RbCaSbI6 (P312), +1.5% biaxial strain in the (0001) plane, other dimensions held
functional: SG4
strain energy per atom: 1.491 meV atom⁻¹
mean biaxial stress (tension positive): 0.332 GPa